We ran rev-vdW-DF2 on the band of the Al-O stretch of OH bonded to Al (one mode per cell) at the reacting site after the step Al-O-H* + HfCl4 → Al-O-HfCl3* + HCl (earlier: AlMe3 monomer binds at O-H and loses Me as CH4, then H2O replaces the grafted group's Me with OH, releasing CH4 (twice)) on (101)-oriented alpha-cristobalite SiO2 with 4.9 Q3 Si-OH surface sites per nm² (lateral cell size 1.6 nm²) (remark: not checked against measurements; the product may have lower forms; less sure, as it couples to atoms that were held) and found that its infrared band strength per cell for out-of-plane polarisation is 18 km/mol.

When N on O's site next to S on O's site in monoclinic HfO2 (P21/c) (charge 0, spin 1/2, on the O site with 4 Hf at a mean 2.20 Å and the O site with 3 Hf at a mean 2.08 Å, about C1 symmetry, nucleus: O with 4 Hf at 2.14 to 2.25 Å, 2.61 Å from the atom with the most spin) is calculated with r2SCAN on HSE06 geometries (remark: this charge is never the stable one; in a test radical the isotropic part was over 25% off the all-electron value), the ¹⁷O isotropic hyperfine coupling constant is -9.66 MHz and the anisotropic ¹⁷O hyperfine coupling constant b (A∥ = a + 2b) is -4.31 MHz.